Computed values

Compound	Symmetry	System	Method	Remark	Result
amorphous In-Ga-Zn-O (In:Ga:Zn = 4:1:1)	-	O atom (bonded to 3 In; 2.78 Å from the defect) at an O vacancy (charge +2; the missing O was bonded to 2 In and 1 Ga; nearest metals In at 2.3 Å, Ga at 2.6 Å, In at 2.8 Å, Zn at 3.0 Å and In at 3.8 Å)	r2SCAN meta-GGA	such values missed their lab check; a learned potential made the glass	C_Q (e²qQ/h) of ¹⁷O 5.56 MHz; asymmetry parameter η of the electric field gradient tensor 0.68
α-cristobalite SiO2(101) with 4.9 single silanols per nm²	-	reaction O-GaMe2* + OH → O-GaMe(CH2)* + H2O (hydrogen abstraction by a radical; following O-H* + GaMe3 → O-GaMe2* + CH4; the grafted Ga is bonded to one O and one OH of the surface), 1.63 nm² cell	rev-vdW-DF2//r²SCAN+rVV10	not checked against measurements; a lower path may exist; depends by tenths of an eV on whether the radical is hydrogen-bonded; depends on whether the radical takes a hydrogen bond; the saddle may be that of another motion	activation energy E_a measured from the adsorbed state 0.35 eV; transition-state energy relative to the separated reactants -0.27 eV; reverse barrier from the adsorbed products 0.76 eV
SiH2CH3* on Si-terminated C54-TiSi2(111) precovered by I* at 5.9 nm⁻²	-	periodic surface cell of 1.36 square nanometres	rev-vdW-DF2	the surface itself rearranges; the layer has a lower arrangement that the search missed	q_ads (Bader) 0.12 e; Δφ on adsorption -0.23 eV; largest harmonic frequency of the adsorbed species 3045 cm^-1
interstitial O near the orthorhombic Hf0.5Zr0.5O2(100)/amorphous SiO2 interface	-	0.8 Å from interface 2 on the a-SiO2 side, q = +2: 1 O + 1 Si neighbours, q = -2: 1 Hf + 2 Si neighbours	HSE06 hybrid DFT	one site in one model; includes a wider rearrangement of the stack; its rebonding leaves an atom further out short of a bond; this method missed its lab check	disproportionation energy U_eff for 2 D^q → D^(q+1) + D^(q−1), q = +1 0.15 eV
C-type Y2O3	-	(H_i + Hf_Y) complex, charge -1, spin 1/2, on the Y site with 6 O at a mean 2.28 Å, about C1 symmetry, nucleus: Y with 6 O at 2.24 to 2.39 Å, 3.81 Å from the atom with the most spin	PBEsol on HSE06 geometries	-	Voronoi spin population of the atom 0.121 electrons
monoclinic HfO2	P21/c	Ba on Hf's site next to S on O's site, charge -1, spin 1/2, on the O site with 3 Hf at a mean 2.08 Å, about C1 symmetry, nucleus: Hf with 7 O at 2.05 to 2.24 Å and 1 S at 2.71 Å, 2.71 Å from the atom with the most spin	r²SCAN on HSE06 geometries	this charge is never the stable one	Voronoi spin population of the atom -0.006 electrons
Co(tmeda)Cl2/purge/SiH2Cl2/purge thermal ALD cycle for CoSi2 on CoSi2(110) (Co/Si termination)	-	doses: 10 Pa for 2 s then 100 Pa for 10 s, with 5 s purges, tmeda: tetramethylethylenediamine	a mean-field microkinetic model on optB88-vdW//rev-vdW-DF2 (worse than guessing on published processes)	this model missed its lab check; growth from the precursor alone may be false; the model has no sink for the precursor's carbon, so any that stays limits growth; no sign that the precursor is stable; some by-products' volatility is assumed; saturation is unsure, as dense layers rebuild the surface; a dose's limit may be the assumed depth at some temperatures	ALD window upper limit (scan range 50–400 °C) 400 °C
hydroxylated anatase TiO2(001), with 4.7 terminal OH per nm²	-	surface O atom (bonded to Ti, and to Mg of the adsorbate; 0.3 Å below the adsorbate-free surface's top heavy atom) beside the adsorbed product of the step O-H* + MgCp2 → O-Mg(C5H5)* + CpH, coverage 0.78 per nm²	HSE06 ΔSCF on r²SCAN+rVV10 geometries	its lab check passed, but had no case like this; the real surface's full reconstruction is left out; the product may have lower forms	O 1s binding energy (referenced to the vacuum level of the adsorbate-free surface, calibrated to one measured line) 535.12 eV; ΔBE(O 1s) vs. the substrate peak -0.63 eV
argutite (GeO2)	-	Fe_Ge center, μ_i = μ_i(pure element) for every species	rev-vdW-DF2 with HSE06 band edges	not checked against measurements	midgap formation energy 1.16 eV; equilibrium charge state for a mid-gap Fermi level 0.00 e
bilayer of ZrSSe (S-Zr-Se from the bottom) in AbC AbC stacking	-	atomic planes listed from the bottom, A/B/C for anions and a/b/c for cations	rev-vdW-DF2	not checked against measurements; sensitive to the choice of valence shells	vdW gap d_vdW (atomic plane to atomic plane) 2.950 Å
interstitial H near the interface of amorphous Y2O3 on amorphous SiO2	-	3.7 Å into the amorphous Y2O3 from interface 1, bonded to 1 O at charge +1, bonded to 3 Y at charge -1	HISS	one site in one model; shallow levels aren't counted; includes a wider rearrangement of the stack; its depth differs with its charge	equilibrium trap charge state with E_F at E_v of a-Y2O3 1 e; q at E_F = E_CBM of amorphous Y2O3 -1 e
clean α-Al2O3(0001) surface	-	ordered monolayer of the carboxylic acid C7HF5O2 (R-COOH → RCOO* + H*, R = pentafluorophenyl, H* on a surface anion), areal density 2.04 nm⁻², 2-molecule supercell	r²SCAN+rVV10 on rev-vdW-DF2 geometries	not checked against measurements; a surface atom has sunk, which raises the work function, and another form may be as low	reaction energy per molecule relative to the uncoated surface and gas-phase molecules (negative = favorable) -3.13 eV
Ge	Fd-3m	ordered alloy with P on 1 of 16 Ge sites, neutral Ge15P cell of symmetry R3m	RPBE	-	average cell edge a reduced to the host unit cell 5.819 Å
N_O near the Al2O3/GaN(0001) interface	-	z = 1.1 Å into the a-Al2O3 from interface 1, GaN Ga face (0001) against amorphous Al2O3, coordinated by 2 Al and 1 Ga	HISS	one site in one model; one charge is only metastable; the glass itself may hold the carrier; includes a wider rearrangement of the stack; its depth differs with its charge; the same calculation in HSE06 missed its lab check	(+1/0) charge transition level above the VBM of GaN -0.19 eV
non-crystalline Ga-Zn oxide of metal composition Ga:Zn = 1:2	-	Ga atom (bonded to 4 O; 3.57 Å from the defect) at interstitial H (charge -1; as a hydroxyl; nearest metals Zn at 2.3 Å, Zn at 2.4 Å, Zn at 2.4 Å, Zn at 2.7 Å and Ga at 2.9 Å)	r2SCAN meta-GGA	not checked against measurements; a learned potential made the glass; it may ionize in a larger cell; metals trap two of the electrons, and in HSE06 such forms are almost never as stable as charge +1; includes a lasting rearrangement of the glass; without the cell's charged background, about 0.2 eV higher per unit of positive charge; with the core hole its sign may differ	initial-state Ga 1s core-level binding energy shift relative to the Ga average in the defect-free film 0.10 eV; Ga 1s BE shift (initial state only, same atom, defective minus pristine) 0.09 eV
clean InP(110)	-	reaction In(CH3)3(g) → In(CH3)2* + CH3* (dissociative adsorption; In(CH3)2 goes to the P atom and CH3 to the In atom) at two bonded surface atoms (bare In and bare P), 1.47 nm² cell	r²SCAN+rVV10	other bonds change too	outward dipole moment of the cell at the transition state relative to the unreacted surface 0.18 e Å